Computed values

Pd5AuCu2 in I4/mmm was studied in vdW-DF-cx (remark: doubtful: it includes the strain energy of another functional's geometry), where its formation enthalpy equals -0.05 eV per atom.